RuCaSrBaO6 (I-4, no. 82) / r2SCAN (remark: doubtful: the cell and its end members may not have kept one structure) / mixing enthalpy with respect to I4/m Ba2CaRuO6 and I4/m Sr2CaRuO6: 9.725 meV atom⁻¹